Computed values

compound & space group & measured & theory & remark & formation enthalpy [eV/atom] \\
\hline
NbRu2CN2 & Amm2 & - & LDA & doubtful: it includes the strain energy of another functional's geometry & -0.35 \\
ordered Nb2CSi0.5Sn0.5 & P-6m2 & - & PET-OMAD-S (machine-learned potential) & - & -0.58 \\
CdAgBi & P63mc & - & PBEsol & - & 0.10 \\
Rb2TiF4Cl2 & C2/m & - & mBEEF & - & -3.03 \\
Mg3AgCu2 & P4/mmm & - & PET-OMAD-S (machine-learned potential) & - & -0.12 \\
HfZrTiS6 & R3 & - & rVV10 & - & -1.60 \\
Zr3Si & I4/mmm & Zr3Si (P42/n): formation enthalpy -52 kcal/mol (single crystal, 298.15 K) & HSE06 & doubtful: it includes the strain energy of another functional's geometry & -0.33 \\
TiNb2MoN4 & Pmm2 & - & PET-OMAD-S (machine-learned potential) & - & -1.27 \\